Relaxed structures from a DFT study of interstitial H at the Ga core of the perfect 60° dislocation in GaAs (F-43m)

They can include metastable forms and reference structures, such as a clean host or a free molecule. Learned potentials proposed many of the starting structures, and made any amorphous part.

The defect in the dipole's cell (As288Ga288H, charge -2, net moment 1 μB), relaxed in r2SCAN:
577
Lattice="18.9511 -19.7375 -0.8986 22.6495 19.7375 0.508 0 0 16.0337" pbc="T T T"
As 24.809 -0.427 -0.197
As 23.014 -3.708 0.016
Ga 18.334 -2.884 0.002
Ga 25.322 -2.862 0.018
Ga 23.177 -6.17 0.142
As 16.098 -3.759 0.087
As 20.644 -16.859 0.202
Ga 23.022 -16.024 0.202
As 23.187 -13.557 0.234
As 25.606 -10.271 0.23
Ga 20.921 -9.455 0.222
As 20.87 -6.995 0.164
As 27.958 -6.911 0.205
Ga 16.263 -6.201 0.224
As 30.335 -3.418 0.171
Ga 16.104 -16.048 0.258
As 16.266 -13.591 0.323
Ga 25.552 -12.761 0.251
Ga 18.568 -12.748 0.263
As 18.617 -10.291 0.266
Ga 27.953 -9.427 0.27
Ga 30.302 -5.965 0.266
Ga 14.061 -9.493 0.385
As 14.008 -7.068 0.39
Ga 11.646 -3.026 0.415
As 11.141 -0.651 0.386
As 11.779 -10.303 0.512
Ga 32.888 -2.72 0.465
Ga 9.472 -6.379 0.622
As 40.442 -0.439 0.638
As 33.496 -0.3 0.632
Ga 35.903 0.43 0.642
As 7.16 -7.059 0.728
As 9.472 -3.994 0.743
As 36.446 2.858 0.826
Ga 5.175 -2.856 0.874
Ga 1.207 0.441 1.034
Ga 32.133 3.942 1.006
Ga 34.432 7.024 0.958
As 5.721 -0.44 1.069
Ga 8.143 0.33 1.066
As 8.824 2.745 1.137
As 32.122 6.338 1.068
As 29.884 3.134 1.231
Ga 29.812 10.267 1.172
Ga 11.357 3.455 1.267
As 11.314 6.007 1.251
Ga 13.651 6.93 1.329
Ga 27.568 7.056 1.283
As 13.655 9.451 1.274
As 27.52 9.484 1.282
Ga 16.003 10.274 1.345
As 16.066 12.76 1.338
Ga 25.33 13.594 1.342
As 18.403 6.147 1.415
As 25.311 6.183 1.38
Ga 20.712 6.976 1.416
As 20.669 9.438 1.38
Ga 22.974 10.275 1.36
As 23.03 12.733 1.379
Ga 18.427 13.556 1.388
As 18.63 16.019 1.437
As 25.508 16.044 1.415
As 14.443 -0.548 1.547
As 16.249 2.833 1.47
As 23.214 2.857 1.537
Ga 18.555 3.681 1.505
Ga 25.456 3.735 1.458
Ga 21.001 16.862 1.454
Ga 16.671 0.383 1.674
As 21.36 -0.441 1.77
As 28.272 -0.354 1.807
Ga 23.622 0.415 1.767
As 19.518 -3.719 2.028
Ga 21.795 -2.882 1.992
Ga 30.28 0.895 2.033
As 26.608 -3.65 2.067
Ga 14.93 -2.935 2.073
Ga 28.961 -2.758 2.117
As 17.197 -16.886 2.248
Ga 19.53 -16.026 2.215
Ga 22.034 -12.734 2.239
As 22.09 -10.269 2.228
Ga 24.421 -9.449 2.224
As 17.416 -7.02 2.228
As 24.388 -6.974 2.162
Ga 19.694 -6.174 2.16
Ga 26.717 -6.126 2.186
As 19.705 -13.566 2.259
Ga 15.168 -12.743 2.344
As 29.117 -10.311 2.294
Ga 17.475 -9.467 2.276
As 31.475 -6.878 2.302
As 15.193 -10.306 2.374
Ga 12.866 -6.275 2.412
Ga 33.858 -6.121 2.437
As 12.749 -3.861 2.399
Ga 10.633 -9.536 2.541
As 34.026 -3.643 2.471
Ga 36.461 -2.865 2.547
As 10.611 -7.135 2.598
As 36.994 -0.436 2.632
Ga 39.367 0.414 2.648
Ga 32.585 0.703 2.709
Ga 6.074 -6.21 2.755
Ga 8.464 -3.097 2.789
As 6.162 -3.777 2.853
Ga 35.442 3.769 2.858
As 35.529 6.196 2.943
As 2.288 -0.414 3.03
As 33.156 3.066 2.992
As 9.053 -0.729 3.093
Ga 4.66 0.438 3.068
As 5.207 2.866 3.102
Ga 7.653 3.623 3.136
Ga 30.99 7.091 3.104
As 7.759 6.115 3.161
Ga 10.138 6.898 3.234
As 30.96 9.499 3.154
As 12.666 2.706 3.311
Ga 28.798 3.859 3.307
As 28.716 6.283 3.277
Ga 12.487 10.332 3.257
Ga 26.388 10.313 3.287
As 26.423 12.748 3.329
Ga 13.146 0.234 3.429
Ga 14.986 3.637 3.43
As 14.876 6.124 3.358
As 21.879 6.155 3.427
Ga 17.206 6.964 3.403
Ga 24.161 6.998 3.384
As 17.18 9.439 3.358
As 24.11 9.452 3.358
Ga 19.51 10.259 3.382
As 19.575 12.724 3.389
Ga 21.903 13.561 3.39
As 22.107 16.019 3.446
Ga 24.439 16.892 3.433
As 19.763 2.855 3.536
As 26.607 2.905 3.471
Ga 22.041 3.697 3.519
As 17.89 -0.45 3.726
Ga 20.15 0.406 3.726
As 24.845 -0.425 3.81
Ga 27.089 0.491 3.792
As 23.018 -3.705 4.025
Ga 18.333 -2.884 4.01
Ga 25.329 -2.863 4.034
As 16.097 -3.761 4.096
As 20.648 -16.858 4.21
Ga 23.025 -16.024 4.21
As 23.189 -13.557 4.242
As 25.606 -10.271 4.239
Ga 20.923 -9.454 4.23
As 20.872 -6.993 4.172
As 27.959 -6.912 4.217
Ga 16.261 -6.202 4.232
Ga 23.18 -6.168 4.151
As 30.344 -3.428 4.197
Ga 16.114 -16.047 4.269
As 16.271 -13.589 4.332
Ga 25.552 -12.761 4.259
Ga 18.572 -12.747 4.272
As 18.62 -10.29 4.274
Ga 27.953 -9.428 4.279
Ga 30.305 -5.975 4.278
Ga 14.058 -9.495 4.395
As 14.007 -7.07 4.399
Ga 11.646 -3.024 4.423
As 11.141 -0.649 4.394
As 11.776 -10.308 4.522
Ga 32.898 -2.748 4.472
Ga 9.473 -6.375 4.63
As 40.462 -0.441 4.637
As 7.16 -7.053 4.734
As 33.555 -0.341 4.652
Ga 35.952 0.426 4.656
As 9.472 -3.991 4.752
As 36.457 2.859 4.841
Ga 5.174 -2.856 4.881
Ga 1.219 0.442 5.038
Ga 32.102 3.92 5.047
Ga 34.426 7.017 4.974
As 5.717 -0.439 5.076
Ga 8.14 0.33 5.074
As 8.823 2.745 5.146
As 32.116 6.322 5.084
Ga 29.81 10.275 5.177
As 29.903 3.006 5.305
Ga 11.357 3.454 5.276
As 11.314 6.006 5.26
Ga 13.65 6.929 5.338
Ga 27.55 7.092 5.268
As 13.655 9.45 5.284
As 27.512 9.51 5.275
As 16.069 12.751 5.346
Ga 25.33 13.592 5.35
As 18.403 6.149 5.423
As 25.31 6.176 5.382
Ga 20.711 6.977 5.425
As 20.669 9.439 5.388
Ga 16.005 10.268 5.353
Ga 22.974 10.277 5.367
As 23.029 12.735 5.387
Ga 18.429 13.551 5.394
As 18.638 16.013 5.441
As 25.507 16.044 5.423
As 16.249 2.834 5.479
As 23.211 2.858 5.538
Ga 18.554 3.683 5.513
Ga 25.46 3.722 5.473
Ga 21.009 16.86 5.459
As 14.442 -0.546 5.556
Ga 16.67 0.384 5.683
As 21.355 -0.443 5.765
Ga 23.614 0.415 5.758
As 28.308 -0.347 5.85
As 19.517 -3.72 6.035
Ga 21.794 -2.883 5.999
As 26.608 -3.652 6.08
Ga 14.931 -2.933 6.081
Ga 28.958 -2.745 6.137
Ga 19.535 -16.025 6.225
Ga 22.036 -12.734 6.248
As 22.09 -10.269 6.237
Ga 24.421 -9.449 6.234
As 17.417 -7.019 6.236
As 24.387 -6.976 6.171
Ga 19.694 -6.174 6.168
Ga 26.715 -6.125 6.198
As 17.205 -16.885 6.259
As 19.708 -13.566 6.268
As 29.118 -10.31 6.304
Ga 17.477 -9.466 6.284
As 31.477 -6.878 6.316
Ga 15.172 -12.741 6.353
As 15.194 -10.304 6.383
Ga 12.867 -6.273 6.42
Ga 33.863 -6.131 6.445
As 12.75 -3.859 6.407
Ga 10.633 -9.53 6.549
As 34.043 -3.658 6.475
Ga 30.281 0.849 6.53
As 10.611 -7.129 6.606
Ga 36.476 -2.87 6.552
As 37.047 -0.448 6.632
Ga 39.4 0.413 6.65
Ga 32.693 0.672 6.724
Ga 6.073 -6.209 6.763
Ga 8.463 -3.096 6.798
As 6.161 -3.776 6.861
Ga 35.451 3.77 6.876
As 2.286 -0.413 7.042
As 33.168 3.063 7.013
As 35.535 6.197 6.955
As 9.052 -0.728 7.101
Ga 4.659 0.437 7.078
As 5.207 2.866 7.112
Ga 7.653 3.623 7.145
Ga 30.979 7.107 7.105
Ga 28.765 3.953 7.242
As 7.76 6.116 7.17
Ga 10.138 6.899 7.244
As 30.96 9.513 7.158
As 12.666 2.706 7.319
As 28.686 6.353 7.26
Ga 12.488 10.332 7.268
Ga 26.388 10.311 7.299
As 26.422 12.748 7.339
Ga 13.145 0.234 7.438
Ga 14.987 3.638 7.439
As 14.876 6.124 7.368
As 21.881 6.155 7.434
Ga 17.207 6.964 7.413
Ga 24.164 6.998 7.387
As 17.18 9.44 7.37
As 24.11 9.451 7.365
Ga 19.51 10.26 7.391
As 19.575 12.724 7.399
Ga 21.903 13.562 7.4
Ga 24.438 16.892 7.442
As 19.764 2.855 7.543
As 26.615 2.889 7.469
Ga 22.043 3.696 7.526
As 22.106 16.02 7.457
As 17.894 -0.448 7.734
Ga 20.155 0.407 7.731
As 24.783 -0.435 7.807
Ga 27.024 0.438 7.783
As 23.012 -3.712 8.033
Ga 18.334 -2.883 8.018
Ga 25.319 -2.864 8.04
As 16.098 -3.758 8.104
As 20.649 -16.858 8.221
Ga 23.026 -16.024 8.22
As 25.608 -10.268 8.248
Ga 20.921 -9.455 8.239
As 20.869 -6.996 8.181
As 27.963 -6.905 8.226
Ga 16.264 -6.2 8.241
Ga 23.176 -6.172 8.16
As 30.361 -3.406 8.203
Ga 16.115 -16.046 8.281
As 16.272 -13.59 8.342
As 23.19 -13.556 8.251
Ga 25.553 -12.759 8.268
Ga 18.572 -12.747 8.281
As 18.618 -10.291 8.283
Ga 27.955 -9.422 8.289
Ga 30.308 -5.955 8.29
Ga 14.063 -9.489 8.403
As 14.009 -7.065 8.407
Ga 11.646 -3.024 8.432
As 11.14 -0.649 8.402
As 11.781 -10.295 8.53
Ga 32.946 -2.73 8.472
Ga 9.473 -6.375 8.638
As 7.16 -7.052 8.744
As 33.675 -0.357 8.667
As 40.459 -0.44 8.658
Ga 36.021 0.408 8.658
As 9.472 -3.991 8.76
Ga 5.173 -2.856 8.891
As 36.466 2.851 8.852
Ga 32.103 3.968 9.046
Ga 34.433 7.033 8.98
As 5.716 -0.439 9.087
Ga 8.139 0.33 9.083
Ga 1.217 0.44 9.053
As 32.121 6.361 9.084
As 8.823 2.745 9.155
Ga 29.81 10.275 9.187
Ga 30.345 0.846 9.322
As 29.839 3.218 9.258
Ga 11.357 3.455 9.284
As 11.314 6.007 9.269
Ga 13.651 6.93 9.348
Ga 27.547 7.092 9.289
As 13.656 9.451 9.295
As 27.511 9.51 9.291
As 18.405 6.149 9.432
As 25.308 6.176 9.389
Ga 20.714 6.977 9.432
As 20.67 9.439 9.397
Ga 16.005 10.272 9.365
Ga 22.975 10.277 9.376
As 23.029 12.735 9.396
As 16.067 12.755 9.362
Ga 18.428 13.553 9.405
Ga 25.331 13.592 9.36
As 25.506 16.044 9.433
As 16.25 2.834 9.487
As 23.212 2.859 9.545
Ga 18.556 3.682 9.521
Ga 25.463 3.722 9.457
As 18.636 16.015 9.457
Ga 21.007 16.862 9.471
As 14.444 -0.546 9.565
Ga 16.673 0.384 9.691
As 21.347 -0.444 9.779
As 28.279 -0.308 9.823
Ga 23.605 0.415 9.775
As 19.514 -3.722 10.044
Ga 21.791 -2.884 10.007
As 26.612 -3.639 10.083
Ga 14.931 -2.933 10.09
Ga 28.953 -2.697 10.122
Ga 19.535 -16.025 10.235
As 22.091 -10.268 10.245
Ga 24.421 -9.446 10.242
As 17.414 -7.022 10.245
As 24.39 -6.972 10.179
Ga 19.692 -6.177 10.177
Ga 26.716 -6.114 10.204
As 17.206 -16.886 10.27
As 19.708 -13.566 10.277
Ga 22.036 -12.733 10.256
As 29.118 -10.309 10.312
Ga 17.472 -9.471 10.292
As 31.475 -6.87 10.326
Ga 15.159 -12.751 10.359
As 15.19 -10.311 10.391
Ga 12.868 -6.272 10.429
As 12.75 -3.858 10.415
Ga 33.86 -6.117 10.46
As 34.033 -3.643 10.503
Ga 10.633 -9.529 10.558
As 10.611 -7.129 10.615
Ga 36.468 -2.865 10.567
Ga 32.459 0.656 10.593
As 37.044 -0.446 10.672
Ga 39.394 0.411 10.677
Ga 6.074 -6.21 10.773
Ga 8.463 -3.096 10.807
As 6.161 -3.777 10.87
Ga 35.404 3.743 10.872
As 33.115 3.022 10.996
As 35.521 6.178 10.956
As 9.053 -0.729 11.11
As 2.284 -0.414 11.056
Ga 4.657 0.437 11.09
As 5.207 2.866 11.121
Ga 30.978 7.107 11.118
Ga 7.653 3.623 11.154
As 7.76 6.116 11.179
As 30.959 9.513 11.169
As 12.667 2.706 11.328
Ga 28.757 3.931 11.304
As 28.689 6.34 11.281
Ga 10.139 6.9 11.252
Ga 12.487 10.338 11.276
Ga 26.389 10.312 11.312
Ga 13.147 0.234 11.447
Ga 14.988 3.637 11.447
As 14.878 6.124 11.376
As 21.881 6.155 11.444
Ga 17.208 6.965 11.422
Ga 24.164 6.998 11.395
As 17.181 9.441 11.38
As 24.111 9.451 11.374
Ga 19.511 10.26 11.401
As 19.574 12.725 11.41
As 26.423 12.748 11.35
Ga 21.903 13.562 11.41
As 26.596 2.907 11.48
Ga 22.044 3.696 11.531
As 22.104 16.02 11.469
Ga 24.437 16.89 11.454
As 19.765 2.855 11.552
As 17.892 -0.449 11.745
Ga 20.153 0.406 11.744
As 24.817 -0.421 11.808
Ga 27.064 0.48 11.788
As 23.013 -3.707 12.039
Ga 18.333 -2.884 12.027
Ga 25.319 -2.855 12.041
H 30.639 0.248 12.047
As 16.097 -3.76 12.112
As 20.648 -16.859 12.231
Ga 23.025 -16.024 12.23
Ga 20.921 -9.455 12.247
As 20.87 -6.995 12.189
As 27.96 -6.905 12.231
Ga 16.262 -6.202 12.249
Ga 23.177 -6.169 12.166
As 30.342 -3.394 12.201
Ga 16.1 -16.049 12.281
As 16.267 -13.592 12.347
As 23.189 -13.557 12.26
Ga 25.553 -12.759 12.277
Ga 18.568 -12.748 12.287
As 18.617 -10.292 12.291
As 25.607 -10.269 12.256
Ga 27.954 -9.421 12.295
Ga 30.3 -5.943 12.294
Ga 14.059 -9.494 12.41
As 14.008 -7.069 12.415
Ga 11.646 -3.024 12.441
As 11.141 -0.648 12.411
As 11.778 -10.305 12.536
Ga 32.908 -2.679 12.483
Ga 9.473 -6.375 12.647
As 33.521 -0.271 12.623
Ga 35.908 0.419 12.647
As 40.454 -0.441 12.679
As 7.16 -7.052 12.753
As 9.472 -3.991 12.769
As 36.445 2.849 12.849
Ga 5.174 -2.857 12.9
Ga 32.103 3.939 13.04
Ga 34.427 7.022 12.982
As 5.718 -0.44 13.096
Ga 8.14 0.33 13.092
Ga 1.213 0.441 13.068
As 32.117 6.337 13.091
As 8.824 2.745 13.163
Ga 29.811 10.275 13.197
As 29.867 3.117 13.261
Ga 11.357 3.455 13.293
As 11.314 6.007 13.277
Ga 27.554 7.089 13.304
As 13.656 9.452 13.301
As 27.513 9.508 13.306
As 18.405 6.148 13.441
As 25.309 6.184 13.401
Ga 13.651 6.931 13.355
Ga 20.714 6.976 13.442
As 20.67 9.438 13.407
Ga 16.004 10.274 13.374
Ga 22.976 10.275 13.385
As 23.03 12.734 13.406
As 16.067 12.759 13.371
Ga 18.427 13.556 13.416
Ga 25.332 13.588 13.372
As 25.508 16.041 13.443
Ga 30.321 0.739 13.533
As 16.252 2.834 13.496
Ga 18.558 3.682 13.53
Ga 25.448 3.732 13.467
As 18.631 16.017 13.471
Ga 21.003 16.861 13.483
As 14.444 -0.547 13.574
As 23.207 2.857 13.557
Ga 16.673 0.383 13.702
As 21.36 -0.442 13.788
Ga 23.622 0.414 13.776
As 28.215 -0.337 13.867
Ga 21.794 -2.883 14.015
As 19.517 -3.72 14.053
As 26.597 -3.656 14.088
Ga 14.931 -2.934 14.099
Ga 28.93 -2.72 14.124
Ga 19.525 -16.028 14.24
Ga 24.418 -9.451 14.249
As 24.383 -6.979 14.187
Ga 19.693 -6.175 14.185
Ga 26.71 -6.127 14.21
As 17.191 -16.888 14.272
As 19.703 -13.568 14.284
Ga 22.032 -12.736 14.264
As 22.088 -10.271 14.253
As 29.118 -10.308 14.318
Ga 17.474 -9.469 14.3
As 17.416 -7.021 14.253
As 31.475 -6.87 14.326
Ga 15.163 -12.747 14.366
As 15.191 -10.308 14.399
Ga 12.867 -6.275 14.437
As 12.75 -3.86 14.424
Ga 33.856 -6.105 14.464
As 34.019 -3.625 14.499
Ga 10.632 -9.535 14.564
As 10.611 -7.134 14.623
Ga 36.453 -2.858 14.575
As 36.975 -0.43 14.661
Ga 39.351 0.413 14.679
Ga 32.443 0.678 14.696
Ga 6.074 -6.212 14.783
Ga 8.463 -3.098 14.816
As 6.162 -3.779 14.879
Ga 35.42 3.757 14.874
As 33.142 3.031 15.001
As 35.525 6.188 14.963
As 9.053 -0.73 15.118
As 2.288 -0.414 15.064
Ga 4.66 0.437 15.098
As 5.208 2.866 15.129
Ga 30.983 7.096 15.122
Ga 7.654 3.624 15.162
As 7.76 6.117 15.187
As 30.959 9.503 15.177
As 12.667 2.705 15.336
Ga 28.764 3.893 15.263
As 28.701 6.307 15.289
Ga 10.139 6.9 15.259
Ga 12.487 10.338 15.282
Ga 26.393 10.304 15.328
As 14.876 6.124 15.384
Ga 17.207 6.964 15.429
Ga 24.164 6.999 15.408
As 17.18 9.44 15.386
As 24.112 9.451 15.385
Ga 19.51 10.26 15.408
As 19.575 12.724 15.418
As 26.425 12.742 15.362
Ga 21.903 13.56 15.418
Ga 13.145 0.233 15.455
As 26.588 2.919 15.492
Ga 14.987 3.637 15.455
Ga 22.045 3.696 15.545
As 21.882 6.154 15.454
As 22.106 16.019 15.476
Ga 24.437 16.892 15.461
As 19.766 2.854 15.563
As 17.898 -0.448 15.754
Ga 20.161 0.406 15.753
Ga 27.032 0.502 15.793
